Within r2SCAN, orthorhombic palladium fluoride PdF$_{4}$ (space group Fdd2, orthorhombic) ((001) plane strained biaxially by +0.8%) is found to have a longest distance from Pd to its first shell of neighbours of 2.027 Å and a strain normal to the (001) plane of -1.138 %.

Within r2SCAN, orthorhombic Mg-Pd compound MgPd$_{5}$ (space group Cmmm, orthorhombic) (under an applied pressure of 1.5 GPa) is found to have a longest distance from Pd to its first shell of neighbours of 2.792 Å and a change in volume of -0.923 %.

NbPd2 (space group Immm) (at 6 GPa) was studied in r2SCAN, where its longest distance from Pd to its first shell of neighbours equals 2.795 Å and its change in volume equals -2.653 %.

orthorhombic W-Au-Pd compound W$_{2}$AuPd$_{3}$ (space group Pmm2, orthorhombic) (+1.6% axial strain in the [001] direction) was studied in r2SCAN, where its longest distance from Pd to its first shell of neighbours equals 2.924 Å and its mean transverse strain equals -0.449 %.

Within r²SCAN+rVV10, monoclinic platinum palladium selenide PtPdSe$_{4}$ (space group P2$_{1}$/c, monoclinic) ((001) plane strained biaxially by +4.5%) is found to have a longest distance from Pd to its first shell of neighbours of 2.527 Å and a strain normal to the (001) plane of -9.165 %.